Simulation summary

- tetragonal niobium tungsten ruthenium silicide NbWRu6Si4 (#139): r2SCAN meta-GGA lowest optical phonon at the zone centre (negative if imaginary) 44.81 cm⁻¹
- rock-salt CsI: DFT-LDA bulk modulus 13 GPa [experimental value: CsI (phase not stated): bulk modulus = 12.6 GPa (298 K, adiabatic, from single-crystal elastic constants, ultrasonic)]
- Au2CdSnSeTe3 (Cm): PET-OMAD-S (machine-learned potential) (remark: without LO-TO splitting) highest zone-center phonon frequency 188 cm⁻¹
- monoclinic Cd3BiBr2Cl (#6): DFT (PBEsol) formation energy -0.56 eV per atom
- rhombohedral SrGeF (#166): DFT (PBEsol) formation energy -2.21 eV per atom
- monoclinic Fr3Cs3H2Br4 (#12): r2SCAN meta-GGA mean distance from the Br site to its 6 nearest neighbours 3.661 Å
- orthorhombic strontium cadmium oxide Sr2Cd3O5 (#71): r2SCAN meta-GGA volume 15.3 Å³ per atom
- monoclinic ordered Al1.5In0.5S3 (#8), (001) biaxial strain, ε = +1%: r2SCAN meta-GGA longest distance from Al to its first shell of neighbours 2.329 Å, strain normal to the (001) plane -0.430 %